DFT results

| crystal | system | theory | remark | work function of the unfunctionalized surface [eV] |
|---|---|---|---|---|
| (111) face of bare iridium | ordered monolayer of the amine C12H27N (R-NH2 → RNH2*, R = dodecyl), coverage 3.93 molecules nm⁻², 1 per surface cell | optB88-vdW on rev-vdW-DF2 geometries | not checked against measurements; noisy by about 0.05 eV | 5.76 |